Computed values

At the PBEsol+DMFT level, Pd$_{\mathrm{Pt}}$ in orthorhombic RhPt$_2$ZnO$_6$ (No. 65) (1/6 substitution) shows a maximum long-time d-shell magnetic moment in the paramagnetic phase of 0.300 μ_B and a maximum instantaneous local moment of a d shell of 1.276 μ_B. According to PBEsol+DMFT, Mo$_{\mathrm{Ta}}$ (site 2 of 3) in trigonal Ta$_3$MnGa$_2$C$_2$ (No. 156) (1/12 substitution) has a maximum long-time d-shell magnetic moment in the paramagnetic phase of 2.110 μ_B and a maximum instantaneous local moment of a d shell of 2.736 μ_B. At the PBEsol+DMFT level, V substituting for Ti (site 1 of 2) in TiSi3C4 (P3m1) (25% V) shows a maximum long-time d-shell magnetic moment in the paramagnetic phase of 0.287 μ_B and a maximum instantaneous local moment of a d shell of 1.718 μ_B. According to PBEsol+DMFT, a sheet of MnTe2 (P-3m1) (3 layers) has a maximum long-time d-shell magnetic moment in the paramagnetic phase of 3.308 μ_B and a maximum instantaneous local moment of a d shell of 3.508 μ_B. According to PBEsol+DMFT, orthorhombic Ba$_2$CuF$_6$ (No. 64) has a maximum long-time d-shell magnetic moment in the paramagnetic phase of 0.945 μ_B and a maximum instantaneous local moment of a d shell of 0.976 μ_B. At the PBEsol+DMFT level, neutral Va$_{\mathrm{Sc}}$ in tetragonal Sc$_2$V$_2$Ge$_2$N (No. 139) (35-atom supercell) shows a maximum long-time d-shell magnetic moment in the paramagnetic phase of 0.438 μ_B and a maximum instantaneous local moment of a d shell of 1.896 μ_B. According to PBEsol+DMFT, tetragonal KLaFe$_2$O$_6$ (No. 123) has a maximum long-time d-shell magnetic moment in the paramagnetic phase of 3.705 μ_B and a maximum instantaneous local moment of a d shell of 3.876 μ_B. According to PBEsol+DMFT, A15 V$_3$Pd has a maximum long-time d-shell magnetic moment in the paramagnetic phase of 0.424 μ_B and a maximum instantaneous local moment of a d shell of 1.966 μ_B. According to PBEsol+DMFT, a (10$\bar{1}$0) thin film of FeB$_2$ (thickness ≈ 10 Å, Ru substituted for the outermost Fe) has a maximum long-time d-shell magnetic moment in the paramagnetic phase of 0.227 μ_B, a maximum instantaneous local moment of a d shell of 1.702 μ_B and a quasiparticle mass renormalization of 1.274. At the PBEsol+DMFT level, Al$_{\mathrm{Fe}}$ (8-fold site) in hexagonal Fe$_5$Ge$_3$ (No. 193) (1/20 substitution) shows a maximum long-time d-shell magnetic moment in the paramagnetic phase of 1.815 μ_B and a maximum instantaneous local moment of a d shell of 2.350 μ_B. At the PBEsol+DMFT level, Zr substituting for Hf in HfNb3V2N6 (P3m1) (1 in 4) shows a maximum long-time d-shell magnetic moment in the paramagnetic phase of 0.157 μ_B and a maximum instantaneous local moment of a d shell of 1.719 μ_B. At the PBEsol+DMFT level, MoPt7N16 (P-1) (far pair) shows a maximum long-time d-shell magnetic moment in the paramagnetic phase of 1.941 μ_B and a maximum instantaneous local moment of a d shell of 2.364 μ_B. At the PBEsol+DMFT level, tetragonal CoAlGe (No. 129) shows a maximum long-time d-shell magnetic moment in the paramagnetic phase of 0.267 μ_B and a maximum instantaneous local moment of a d shell of 1.354 μ_B. At the PBEsol+DMFT level, Al$_{\mathrm{Sn}}$ in cubic LiNbOsSn (No. 216) (with 12.5% aluminum) shows a maximum long-time d-shell magnetic moment in the paramagnetic phase of 0.089 μ_B and a maximum instantaneous local moment of a d shell of 1.711 μ_B. According to PBEsol+DMFT, neutral Vac$_{\mathrm{In}}$ in orthorhombic RuIn$_2$BiO$_8$ (No. 65) (24-atom supercell) has a maximum long-time d-shell magnetic moment in the paramagnetic phase of 0.521 μ_B and a maximum instantaneous local moment of a d shell of 1.701 μ_B. At the PBEsol+DMFT level, Se$_{\mathrm{N}}$ in tetragonal CaCo$_2$B$_2$N (No. 139) (1/5 substitution) shows a maximum long-time d-shell magnetic moment in the paramagnetic phase of 0.329 μ_B and a maximum instantaneous local moment of a d shell of 1.428 μ_B.